Computed values

[HSE06 on r2SCAN geometries] am-InGaZnO4, O atom (bonded to 2 In and 2 Ga; 3.81 Å from the defect) at interstitial H (charge -1; as a hydroxyl; nearest metals In at 2.6 Å, Zn at 2.6 Å, Ga at 2.7 Å, Ga at 2.8 Å and In at 3.0 Å) (remark: such values missed their lab check; a learned potential made the glass; metals trap two of the electrons, and in HSE06 such forms are almost never as stable as charge +1; includes a lasting rearrangement of the glass): quadrupole coupling C_Q of ¹⁷O = 2.23 MHz
[DFT-r2SCAN] amorphous multicomponent oxide with In, Ga and Zn cations in a mole ratio of 2:2:1, O atom (bonded to 1 In, 1 Ga and 1 Zn; to 2 In and 1 Ga without the defect; 3.59 Å from the defect) at interstitial H (charge -1; as a hydroxyl; nearest metals Ga at 2.4 Å, In at 2.6 Å, In at 2.6 Å, In at 2.6 Å and In at 2.9 Å) (remark: such values missed their lab check; a learned potential made the glass; it may ionize in a larger cell; metals trap two of the electrons, and in HSE06 such forms are almost never as stable as charge +1): quadrupole coupling C_Q of ¹⁷O = 4.95 MHz, field-gradient asymmetry η = 0.57